* amorphous Al-Hf-Si-O-N (cation ratio Al:Hf:Si = 56:33:11, N/(N+O) = 0.5): r2SCAN+rVV10 (remark: a learned potential made the glass; this method failed its lab check; its conductivities tend to be low) kAF (T = 600 K) 1.07 W/mK
* amorphous Sn-Zn-O (cation ratio Sn:Zn = 68:32): r2SCAN+rVV10 (remark: a learned potential made the glass) clamped-ion relative permittivity 4.27, static permittivity εs 13.8
* amorphous B–C–N (61 at.% B, 21 at.% C and 18 at.% N, mass density 2.033 g cm⁻³): r2SCAN+rVV10 (remark: a learned potential made the glass) hydrostatic pressure -4.2 GPa
* amorphous W–Zr–Ta (60 at.% W, 26 at.% Zr and 14 at.% Ta): r²SCAN (remark: a learned potential made the glass; this method failed its lab check) thermal conductivity κ at 600 K 10.5 W/mK
* amorphous Si54Mg40B6 oxide: r2SCAN+rVV10 (remark: a learned potential made the glass; this method failed its lab check; its conductivities tend to be low) thermal conductivity at 300 K from Allen-Feldman theory 0.968 W/mK, thermal diffusivity α at 300 K 0.471 mm²/s
* amorphous AlHfZrOx (Al:Hf:Zr = 39:37:24): r2SCAN+rVV10 (remark: a learned potential made the glass) specific heat capacity in the harmonic approximation at 100 K 0.144 J g⁻¹ K⁻¹, specific heat capacity in the harmonic approximation at 150 K 0.229 J g⁻¹ K⁻¹, specific heat capacity in the harmonic approximation at 200 K 0.300 J g⁻¹ K⁻¹, specific heat capacity in the harmonic approximation at 250 K 0.354 J g⁻¹ K⁻¹, specific heat capacity in the harmonic approximation at 300 K 0.395 J g⁻¹ K⁻¹, specific heat capacity in the harmonic approximation at 400 K 0.449 J g⁻¹ K⁻¹
* amorphous SiAlHfOx (Si:Al:Hf = 45:42:13): r2SCAN+rVV10 (remark: a learned potential made the glass) specific heat capacity in the harmonic approximation at 100 K 0.202 J g⁻¹ K⁻¹, specific heat capacity in the harmonic approximation at 150 K 0.324 J g⁻¹ K⁻¹, specific heat capacity in the harmonic approximation at 200 K 0.427 J g⁻¹ K⁻¹, specific heat capacity in the harmonic approximation at 250 K 0.513 J g⁻¹ K⁻¹, specific heat capacity in the harmonic approximation at 300 K 0.582 J g⁻¹ K⁻¹, specific heat capacity in the harmonic approximation at 400 K 0.682 J g⁻¹ K⁻¹
* amorphous As–Se (31 at.% As and 69 at.% Se): r²SCAN (remark: a learned potential made the glass) ε(0) 10.641